First-principles data

Task: estimate the r²SCAN result for Ti4V4Mo3 (C2/m, No. 12).
Answer: incompressibility 149 GPa

Task: estimate the r²SCAN result for Nb4Mo3Cr (P4/mmm, No. 123).
Answer: incompressibility 199 GPa

Task: estimate the r²SCAN result for WRh7 (Fm-3m, No. 225).
Answer: incompressibility 296 GPa

Task: estimate the r2SCAN+rVV10 result for C3H7O2N (P-1, No. 2).
Answer: incompressibility 11 GPa

Q: What does r²SCAN give for Mg3Rh2Si (Fd-3m, No. 227)?
A: The incompressibility is 113 GPa.

Q: What does r²SCAN give for LaPd2As2 (P4/nmm, No. 129)?
A: The incompressibility is 117 GPa.

Task: estimate the r²SCAN result for HoScO3 (Pnma, No. 62).
Answer: incompressibility 182 GPa

Task: estimate the r²SCAN result for MgNb2Rh3Bi3 (Cc).
Answer: incompressibility 131 GPa

Q: What does r²SCAN give for MgIr2 (P63/mmc, No. 194)?
A: The incompressibility is 217 GPa.

Task: estimate the r²SCAN result for SrCdAs2O7 (P-1).
Answer: incompressibility 75 GPa

Task: estimate the r2SCAN+rVV10 result for Ag2CuSnSe3S (Cm).
Answer: incompressibility 62 GPa

Task: estimate the r²SCAN result for Mg2CdZnS4 (I-42m).
Answer: incompressibility 64 GPa

Task: estimate the r²SCAN result for Y3Cu2Ge4 (C2/m, No. 12).
Answer: incompressibility 94 GPa

Task: estimate the r2SCAN+rVV10 result for C16H12CuN8 (C2/c, No. 15).
Answer: incompressibility 16 GPa

Q: What does r²SCAN give for Sc2HfS5 (Cmcm, No. 63)?
A: The incompressibility is 66 GPa.

Q: What does r²SCAN give for Rh2ZnAl (Pmma, No. 51)?
A: The incompressibility is 205 GPa.

Q: What does r²SCAN give for Ti2MnCoPt2Al2 (P-4m2, No. 115)?
A: The incompressibility is 195 GPa.

Q: What does r²SCAN give for Y2Au4Zn5 (Fmmm, No. 69)?
A: The incompressibility is 108 GPa.

Task: estimate the r²SCAN result for LaPdScS3 (P21/m, No. 11).
Answer: incompressibility 84 GPa

Task: estimate the r2SCAN+U result for Ca2NiTe4O10Cl2 (P-1).
Answer: incompressibility 50 GPa

Task: estimate the r²SCAN result for Zr6PtBi (Pm-3, No. 200).
Answer: incompressibility 119 GPa

Q: What does r2SCAN+rVV10 give for KI (Pm-3m, No. 221)?
A: The incompressibility is 17 GPa.
When it is measured, the bulk modulus is 10.1 GPa (CsCl structure, high-pressure phase, equation-of-state fit extrapolated to zero pressure, high-pressure X-ray diffraction).

Task: estimate the r²SCAN result for Ti4Rh3Pt2 (C2/m, No. 12).
Answer: incompressibility 195 GPa

Q: What does r2SCAN+rVV10 give for Sr2PdZn (R3m, No. 160)?
A: The incompressibility is 27 GPa.